First-principles data

When a regular Hf-O bond near the interface of amorphous HfO2 on monolayer WS2 (2.2 Å into the amorphous HfO2 from interface 1, total charge 0, reaction: Hf-O + HF → Hf-F + H-O) is calculated with HISS (remark: one path at one site in one model; a doubtful saddle; no saddle lies above both ends; not checked against measurements), the apparent activation energy relative to the separated neutral site and gas-phase HF is 0.49 eV.